Simulation summary

We ran PBEsol on HSE06 geometries on the hydrogen-vacancy pair (Hᵢ–V_B) in BN in F-43m (charge 0, spin 1, about C3v symmetry, nucleus: B with 4 N at 1.53 to 1.58 Å, 1.53 Å from the atom with the most spin, mean of 6 alike) and found that its isotropic ¹¹B hyperfine coupling constant is -4.96 MHz, its axial part b of the boron-11 hyperfine tensor (where A∥ = a + 2b) is 1.23 MHz, its CQ(¹¹B) is -0.39 MHz and its Voronoi spin population of the atom is 0.003 electrons.